First-principles data

At the r2SCAN level, CsCl-type ruthenium aluminide (remark: doubtful: it includes the strain energy of another functional's geometry) shows a ΔH_f of -0.71 eV atom⁻¹. In the lab, it shows a formation enthalpy of -120 kJ/mol.
At the vdW-DF-cx level, orthorhombic ordered W₀.₅Mo₀.₅Si₂ (Cmmm) (remark: doubtful: it includes the strain energy of another functional's geometry) shows a ΔH_f of -0.46 eV atom⁻¹.
According to optB86b-vdW, trigonal Ru₂Co₄PtGe₂Si₂ (P3m1) (remark: doubtful: it includes the strain energy of another functional's geometry) has a ΔH_f of -0.22 eV atom⁻¹.
At the PBE+D3(BJ) level, monoclinic MgZn₂O₃ (Cm) (remark: doubtful: it includes the strain energy of another functional's geometry) shows a ΔH_f of -1.85 eV atom⁻¹.
According to LDA, trigonal TaWSSe₃ (P3m1) (remark: doubtful: it includes the strain energy of another functional's geometry) has a ΔH_f of -0.79 eV atom⁻¹.
At the PET-OMat-S (machine-learned potential) level, orthorhombic PtNiCuZn (Pmm2) shows a ΔH_f of -0.20 eV atom⁻¹.
According to PET-MAD-S 1.6 (machine-learned potential), monoclinic Zn₂In₃GaTe₈ (C2) has a ΔH_f of -0.51 eV atom⁻¹.
According to r2SCAN+D3(BJ)-ATM, rhombohedral rubidium hexafluoroantimonate (R3̄) has a ΔH_f of -2.81 eV atom⁻¹.
At the PBE+D3(BJ) level, an ultrathin sheet of monoclinic ZrPtSe₄ (P2/m) (1-layer slab) shows a ΔH_f of -0.64 eV atom⁻¹.
At the PET-OMat-S (machine-learned potential) level, cubic ordered PbTe₀.₇₅S₀.₂₅ (Pm3̄m) shows a ΔH_f of -0.40 eV atom⁻¹.
According to PET-MAD-S 1.6 (machine-learned potential), InGa5N6 (Pm) has a ΔH_f of -0.54 eV atom⁻¹.
According to LDA, Cs2TiBrCl5 (I4mm) has a ΔH_f of -2.05 eV atom⁻¹.